| crystal | system | functional | remark | result |
|---|---|---|---|---|
| clean β-Ga₂O₃(010) surface | surface Ga atom (bonded to H and 3 O; level with the adsorbate-free surface's top heavy atom) beside reacted SiH(NMe2)3 (split into C4H12N2Si (on Ga and O), H (on Ga) and C2H6N (on Ga)), 0.73 nm⁻² coverage | r2SCAN ΔSCF on r2SCAN+rVV10 geometries | its lab check passed, but had no case like this; the surface is metastable, as it has a lower form; other products may be lower | Ga 2p3/2 BE shift from the substrate signal -0.94 eV; initial-state contribution to the Ga 2p3/2 core-level shift relative to the substrate peak -0.72 eV; Ga 2p3/2 XPS shift due to final-state effects, measured from the substrate's own peak -0.22 eV |
| bare GaN(10-10) | surface Ga atom (bonded to 3 N, and to C of the adsorbate; 0.1 Å below the adsorbate-free surface's top heavy atom) beside intact adsorbed acetylacetone (enol), coverage 1.01 per nm² | PBEsol ΔSCF on r2SCAN+rVV10 geometries | its lab check passed, but had no case like this; at best metastable, as a reacted form is lower | Ga 2p3/2 BE shift from the substrate signal 0.43 eV |